At the r2SCAN with HSE06 band edges level, Sb on Al's site in alpha-AlF3 (space group R-3c) (in the growth that favours it most, with chemical potentials relative to the elements of 0 eV for Sb and -5.56 eV for Al) (remark: not checked against measurements) shows a formation energy at the VBM for charge state +1 of -1.96 eV, a formation energy at the VBM for charge state 0 of 2.21 eV, a formation energy at the VBM for charge state -1 of 11.41 eV, a formation energy at the VBM for charge state -2 of 20.57 eV and a defect formation energy at mid-gap of 2.21 eV.
At the CCSD(T)//ωB97X-D3(BJ) level, the gas-phase dissociative electron attachment e⁻ + CH3CF=CH2 → CH2=CF + CH3⁻ (parent molecule: 2-fluoropropene) (remark: not checked against measurements) shows a thermodynamic threshold (T = 0 K) of 4.46 eV.
At the HSE06 on r2SCAN+rVV10 geometries level, perovskite-type CaTiO₃ ((111) film clamped to the lattice of SrRuO3, space group Pc) (remark: not checked against measurements) shows a calculated band gap E_g of 4.13 eV.
At the HSE06 on r2SCAN+rVV10 geometries level, Zr-substituted HfO₂ (monoclinic, P21/c) with a Zr cation fraction of 50% (zero external stress, random alloy modelled by one Hf₁₆Zr₁₆O₆₄ SQS) shows a calculated band gap E_g (counting any defect levels) of 5.39 eV.
According to harmonic transition-state theory on RPBE//rev-vdW-DF2, the reaction Mo(NH2)(HF)F3* → Mo(NH2)F3* + HF* on Mo/N-terminated β-Mo2N(001) has a log10(k_f/s⁻¹) at 200 °C of 12.7, a log10(k_f/s⁻¹) at 300 °C of 12.7 and a log10(k_f/s⁻¹) at 400 °C of 12.7.
According to a collision-limit estimate on ωB97M(2)//PBE0-D3(BJ), the gas-phase reaction Se(NMe2) → Se + NMe2 (remark: not checked against measurements) has a log10 of an upper bound on the high-pressure rate constant in s⁻¹ at 200 °C of -11.0, a log10 of an upper bound on the high-pressure rate constant in s⁻¹ at 300 °C of -6.2 and a log10 of an upper bound on the high-pressure rate constant in s⁻¹ at 400 °C of -2.8.
According to optB88-vdW//r2SCAN+rVV10, the reaction N-H* + MoCl5 → N-MoCl4* + HCl at a full inhibitor layer of 1,2,4-triazole (bound by triazole + NH2* → C2H2N3* + NH3; 3.4 per nm²), less one molecule per cell, on non-crystalline Si₃N₄ with 4.3 surface NH₂ and 4.3 surface NH per square nanometer (cell footprint 1.16 nm²) (remark: not checked against measurements; its edge-sharing tetrahedra may be unusually reactive; one patch of a glass that a learned potential made; the slab has a lower form) has an E(adsorbed products) − E(separated reactants) of -0.55 eV and a reaction energy to the fully separated products, referenced to the separated reactants of -0.28 eV.
At the DFT-r2SCAN level, a Zn atom (bonded to 4 O; 3.51 Å from the defect) at interstitial H (charge -1; as H on metal; nearest metals Zn at 1.6 Å, Zn at 2.6 Å, Ga at 2.7 Å, Zn at 3.1 Å and In at 3.1 Å) in InGaZnO₄ in a low-density amorphous state at 5.24 g/cm³ (remark: not checked against measurements; a learned potential made the glass; usually not the lowest form at this charge; without the cell's charged background, about 0.2 eV higher per unit of positive charge; with the core hole its sign may differ) shows an initial-state Zn 1s core-level binding energy shift relative to the Zn average in the defect-free film of -0.27 eV and an initial-state Zn 1s core-level binding energy shift relative to the same atom in the defect-free structure of -0.19 eV.